DFT results

## gas-phase reaction TiCp2(NH2)2 → TiCp2(NH2) + NH2
a collision-limit estimate on ωB97M-V//PBE0-D3(BJ) results
remark: not checked against measurements; unsure, as CCSD(T) disagrees
upper limit of log10 k∞ (k∞ in s⁻¹) at 200 °C: -4.5
upper limit of log10 k∞ (k∞ in s⁻¹) at 300 °C: -0.6
upper limit of log10 k∞ (k∞ in s⁻¹) at 400 °C: 2.2

## reaction Ti(CH2)* → Ti* + CH2* on Al-terminated γ-TiAl(110)
harmonic transition-state theory on rev-vdW-DF2 results
remark: this method missed its lab check on barriers; the saddle has no imaginary mode on a rigid slab; the barrier may be too low, as DFT didn't follow the whole path
log10(k_f/s⁻¹) at 200 °C: 2.7
log10(k_f/s⁻¹) at 300 °C: 4.5
log10(k_f/s⁻¹) at 400 °C: 5.8
log10 of the reverse rate constant in s⁻¹ at 300 °C, per site at unit coverages: 7.1

## α-Al2O3 (space group R-3c), Ge on Al's site next to a vacancy of Al, charge -1, spin 1/2, about C1 symmetry, nucleus: Al with 6 O at 1.84 to 1.99 Å, 1.99 Å from the atom with the most spin
HSE06 results
remark: the isotropic part lacks core polarization
²⁷Al Fermi contact coupling A_iso: -12.3 MHz
axial hyperfine coupling constant b of ²⁷Al with A∥ = a + 2b: 0.98 MHz

## reaction Ru(C6H6)(chd)* → Ru(cyclo[CCHCHCHCHCH])(chd)* + H* on Ru(0001), chd: 1,3-cyclohexadiene
rev-vdW-DF2 results
remark: this method puts whole depositions too far uphill
reaction energy with each species adsorbed separately: -2.48 eV

## C54 TiSi2 (space group Fddd), Ge migration by the vacancy mechanism, path: the lowest for long-range travel along one line, on Ti's site, paired with a vacancy of Ti
PBEsol results
remark: a rival form or path lies close; not checked against measurements
activation energy for migration under hydrostatic strain, volume change -1.5%: 3.625 eV
activation energy for migration under hydrostatic strain, volume change +1.5%: 3.276 eV
hopping barrier for (001) biaxial strain of +2%: 3.127 eV
activation energy for migration with uniaxial stress along [100] giving -1% strain: 3.487 eV
activation energy for migration with uniaxial stress along [100] giving +1% strain: 3.400 eV

## CH₂CHCH₂* + O* → CH₂CHCH* + OH* on Ir(111)
r²SCAN+rVV10//rev-vdW-DF2 results
remark: the same calculation in rev-vdW-DF2 missed its lab check; a lower path, on which other bonds change too, may exist
E_a relative to separately adsorbed reactants: 1.49 eV

## gaseous CH2(SiCl3)2⁺, doublet, cation of: bis(trichlorosilyl)methane
ωB97X-D3(BJ) results
least positive Hirshfeld partial charge among the chlorine atoms: -0.01 e
maximum Hirshfeld partial charge among the Cl atoms: 0.16 e
least positive Hirshfeld partial charge among the silicon atoms: 0.39 e
maximum Hirshfeld partial charge among the Si atoms: 0.40 e
Hirshfeld group charge of CH₂: -0.09 e
lowest spin population on an individual chlorine atom from Hirshfeld analysis: 0.00

## amorphous oxide of In and Zn in the atomic ratio 1:5, In atom (bonded to 5 O; to 6 O without the defect; 2.63 Å from the defect) at an O vacancy (charge 0; the missing O was bonded to 3 In and 2 Zn; nearest metals In at 1.5 Å, Zn at 2.2 Å, Zn at 2.3 Å, In at 2.6 Å and In at 2.6 Å)
LAK on r²SCAN geometries results
remark: such values missed their lab check, which had only other elements; a learned potential made the glass; the sign means little, as η is near 1
¹¹⁵In quadrupole coupling C_Q (eQV_zz/h): -133 MHz

## MgF2(110), reaction MgCl* + F* → Mg vacancy + MgFCl(g) at a top Mg atom (originally bonded to 5 F), 1.58 nm² cell
RPBE//r²SCAN+rVV10 results
remark: not checked against measurements; a state may be metastable
desorption energy of the volatile etch product: 3.08 eV

## Nb (space group Im3̄m), Sn_Nb at the unstable stacking fault along the 1/2[11̄1] slip path on (110)
PBEsol on r²SCAN geometries results
remark: not checked against measurements
ΔE_seg (site adjacent to the fault plane, nearest position, negative = segregation favored): 0.018 eV

## 4H-SiC (space group P63mc), Ni on Si's site, 4H polytype, charge +1, spin 1/2, on the hexagonal site of Si, about Cs symmetry, nucleus: Ni with 4 C at 1.92 to 1.94 Å, part of the defect and with the most spin
HSE06 results
remark: transition-metal guests' couplings missed their lab check; the orbital term is left out, and may be large
axial nickel-61 hyperfine coupling constant b (convention A∥ = a + 2b): -42.1 MHz

## wurtzite GaN (space group P63mc), interstitial F next to interstitial F, charge -1, spin 1/2, about Cs symmetry, nucleus: Ga with 4 N at 1.96 to 1.97 Å, 1.96 Å from the atom with the most spin
HSE06 results
remark: the isotropic part lacks core polarization
⁶⁹Ga isotropic hyperfine coupling: -53.7 MHz
b(⁶⁹Ga) (axial hf term, A∥ = a + 2b): 0.87 MHz

## amorphous InGaZnO4 of low density (5.24 g/cm³), O atom (bonded to 2 In, 1 Ga and 1 Zn; 2.70 Å from the defect) at interstitial H (charge -1; as a hydroxyl; nearest metals Ga at 2.4 Å, Zn at 2.5 Å, Zn at 2.5 Å, In at 2.6 Å and In at 3.1 Å)
HSE06 on r²SCAN geometries results
remark: such values missed their lab check; a learned potential made the glass; metals trap two of the electrons, and in HSE06 such forms are almost never as stable as charge +1; includes a lasting rearrangement of the glass
¹⁷O quadrupole coupling constant (C_Q): -3.23 MHz

## amorphous carbon-doped silicon oxide (SiCOH) with a methyl/Si molar ratio of two thirds (represented by Si₂₇C₁₈O₄₅H₅₄), reaction Si-O + H2O → Si-OH + H-O of one molecule with one Si-O bond, at a typical Si–O–Si linkage of 145°, breaking bond 1.61 Å, target Si bonded to 4 O, leaving O to 2 Si
r²SCAN+rVV10 results
remark: barely checked against measurements; the glass is a bond-switching model; probably about 0.2 eV too low, to judge by coupled cluster on molecules
E(TS) − E(free molecule) − E(empty glass): 1.32 eV
activation energy relative to the molecule's lowest-energy state next to the bond: 1.79 eV

## amorphous oxide of Ga and Zn in the atomic ratio 2:1, O atom (bonded to 2 Ga and 1 Zn; 3.65 Å from the defect) at interstitial H (charge -1; as a hydroxyl; nearest metals Zn at 2.6 Å, Zn at 2.6 Å, Zn at 2.6 Å, Zn at 2.7 Å and Zn at 2.7 Å)
LAK on r²SCAN geometries results
remark: such values missed their lab check; a learned potential made the glass; metals trap two of the electrons, and in HSE06 such forms are almost never as stable as charge +1; includes a lasting rearrangement of the glass
¹⁷O quadrupole coupling constant (C_Q): 5.22 MHz

## tetragonal PbTiO₃ (space group P4mm), point defect F_{O}, 1b site, CN = 1 (Ti), d_avg = 1.76 Å
DD-RSH-CAM results
remark: this method missed its lab check
(0/+1) thermodynamic transition level above the valence band edge: 2.33 eV
(0/+1) thermodynamic transition level below the conduction band edge: 1.55 eV

## Si-N cleavage reaction in the SiN_x wet etch by aqueous HCl (model cluster Si(NHSiH₃)₂(OH)-NHSiH₃), 3 additional explicit water molecules, 1 M preassociated etchant, associative pathway
ωB97M-V/SMD//B3LYP-D4 results
remark: this method missed its lab check; ωB97M-V's Si-N barriers are far below those from measured etch rates
in vacuo electronic energy contribution to the free energy of activation at 25 °C: -82.2 kJ mol⁻¹
implicit solvation contribution to the free energy barrier at 25 °C: 63.8 kJ mol⁻¹
ZPE correction to the activation free energy at 25 °C: 10.0 kJ mol⁻¹
thermal enthalpy part of the Gibbs energy barrier at 25 °C: 3.1 kJ mol⁻¹
-TΔS term in the Gibbs free energy barrier at 25 °C: 47.6 kJ mol⁻¹

## the gas-phase dissociation Ta(OMe) → Ta + OCH3
CCSD(T)//ωB97X-D3(BJ) results
remark: not checked against measurements; includes a large, rough spin-orbit shift; spin-contaminated; an atom's spin-orbit lowering may be too small
bond cleavage energy at 0 K: 4.44 eV

## slab model of the tetragonal ZrO₂ (100) surface (P42/nmc, free-standing, 8 cation layers), +3% biaxially strained bare slab, indexed to a 3.6 × 3.6 × 5.2 Å cell
r²SCAN on r²SCAN+rVV10 geometries results
remark: not checked against measurements
energy of the bulk counterpart under the same strain above the strain-free bulk P21/c phase: 117.0 meV per cation

## amorphous Ga₂O₃, O atom (bonded to 3 Ga; 2.82 Å from the defect) at an O vacancy holding one H (charge -1; as H on metal; the missing O was bonded to 4 Ga; nearest metals Ga at 1.2 Å, Ga at 1.5 Å, Ga at 3.2 Å, Ga at 3.4 Å and Ga at 3.4 Å)
LAK on r²SCAN geometries results
remark: such values missed their lab check; a learned potential made the glass; metals trap two of the electrons, and in HSE06 such forms are almost never as stable as charge +1
¹⁷O quadrupole coupling constant (C_Q): 5.29 MHz

## first transition state in the aqueous cleavage of the Si-N bond of Si(NH2)3-NHSiH3 (a cluster model of silicon nitride) by NH2OH (by its O), 3 further explicit waters, etchant at 1 mol/L, associative path; at this point: Si-O forms and H transfer
B3LYP-D4/C-PCM results
Si-N bond distance (bond to the leaving group): 1.704 Å
imaginary frequency (absolute value): 63 cm-1
Si···O distance for the bond being formed: 2.686 Å
entering group–reaction centre–leaving group angle: 76 °

## Al2 Cu1 (space group I4/mcm), vacancy-mediated migration of Cr, Al sublattice, paired with V_Al, rich limits at the elemental references or the onset of spontaneous vacancy formation, other compounds not considered
optB86b-vdW on r²SCAN geometries results
remark: the same calculation in r2SCAN missed its lab check; an upper bound; diffusion in real samples may be far faster
diffusion activation energy at the equilibrium vacancy concentration under Cu-rich conditions: 1.74 eV
diffusion activation energy at the equilibrium vacancy concentration under Al-rich conditions: 1.98 eV

## amorphous Al2O3 between TaN(001) electrodes with 4.8 more O per nm², model's 80 O atoms bonded to three Al in the amorphous Al2O3 in a stack
PBEsol on r²SCAN geometries results
remark: atoms' shifts narrowly missed their lab check; one small model of the interface; the stack has a lower, rebuilt form; the shift's zero is unsure by a few tenths of an eV
mean oxygen 1s core-level binding-energy shift (initial state) from the average over the amorphous Al₂O₃ region 3 to 5.5 Å from the metal: -0.15 eV
minimum O 1s initial-state CLS with respect to the average line position 3–5.5 Å from the metal in a-Al₂O₃: -1.40 eV
upper end of the range of initial-state O 1s XPS shifts relative to the mean line 3 to 5.5 Å away from the metal in amorphous Al₂O₃: 0.94 eV

## the gas-phase dissociative ionization e⁻ + CF2I2 → CF2I + I⁺ + 2 e⁻
r²SCAN-D4//ωB97X-D3(BJ) results
reaction threshold energy from thermochemistry at 0 K: 12.25 eV

## clean Si-Co-Si trilayer-terminated CoSi₂(111), surface Si atom (bonded to 3 Co and Si, and to S of the adsorbate; 0.1 Å above the adsorbate-free surface's top heavy atom; one of 2 alike) beside reacted COS (split into CO (on Co) and S (on Co and Si)), coverage 0.91 × 10¹⁴ cm⁻²
r²SCAN on r²SCAN+rVV10 geometries results
remark: other products may be lower
Si Bader charge (ground state): 0.75 e
Bader atomic charge q(Si) in the core-hole final state, hole charge counted: -0.09 e
range of initial-state Si 2p3/2 core-level shifts among like atoms (max − min): 0.24 eV

## wurtzite GaN alloyed with Sr and Hf at 25% and 25% of the cation sites, respectively, zero stress, one Ga₂₄Sr₁₂Hf₁₂N₄₈ special quasirandom structure (SQS)
r²SCAN+rVV10 results
remark: not checked against measurements
√(C_33^D/ρ): 4.86 km/s

## single Ag atom on freestanding pristine monolayer InSe, as-landed position, N_sheet = 64 with PBC
HSE06+rVV10 on r²SCAN+rVV10 geometries results
remark: the spin state depends on the k-mesh
HOMO energy relative to the vacuum level on the atom's side: -4.32 eV
LUMO energy relative to the vacuum level on the atom's side: -4.05 eV

## reaction chain-C6* → 2 CCC* on Si-terminated tetragonal MoSi2(112), chain-C6: a chain of bare carbon atoms
harmonic transition-state theory on r²SCAN+rVV10//rev-vdW-DF2 results
remark: the same calculation in rev-vdW-DF2 missed its lab check on barriers
log10(k_f/s⁻¹) at 200 °C: -15.4
log10(k_f/s⁻¹) at 300 °C: -10.3
log10(k_f/s⁻¹) at 400 °C: -6.6

## SiHOC(CF₃)(CHC(CF₃)(O))* → SiOC(CF₃)(CHC(CF₃)(O))* + H* on Rh(111)
harmonic transition-state theory on rev-vdW-DF2 results
remark: this method missed its lab check on barriers
log10(k_f/s⁻¹) at 200 °C: 11.9
log10(k_f/s⁻¹) at 300 °C: 12.2
log10(k_f/s⁻¹) at 400 °C: 12.3
log10 of the reverse rate constant in s⁻¹ at 300 °C, per site at unit coverages: 10.2

## C₂H₂/ε-TaN(101̄1) (N-terminated surface)
detailed balance with unit sticking on rev-vdW-DF2 results
remark: this method missed its lab check on binding energies
log10 of the rate constant for desorption in s⁻¹ at 200 °C: -21.1
log10 of the rate constant for desorption in s⁻¹ at 300 °C: -14.5
log10 of the rate constant for desorption in s⁻¹ at 400 °C: -9.8

## Sc(C₂H₄)I₂(a) → ScI₂(a) + C₂H₄(a), Al₃Sc(111), Al/Sc termination
harmonic transition-state theory on optB88-vdW//rev-vdW-DF2 results
remark: the same calculation in rev-vdW-DF2 missed its lab check on barriers
log10(k_f/s⁻¹) at 200 °C: 8.8
log10(k_f/s⁻¹) at 300 °C: 9.8
log10(k_f/s⁻¹) at 400 °C: 10.5
log10 of the reverse rate constant in s⁻¹ at 300 °C, per site at unit coverages: 10.9

## rock salt Al0.75Sc0.25N with compensating vacancies on 4.17% of the cation sites and compensating vacancies on 4.17% of the N sites, zero stress, one Al₃₄Sc₁₂N₄₆ special quasirandom structure (SQS)
PBEsol results
remark: the same calculation in r2SCAN+rVV10 missed its lab check
relative energy (wurtzite phase = 0): 23.8 meV per formula unit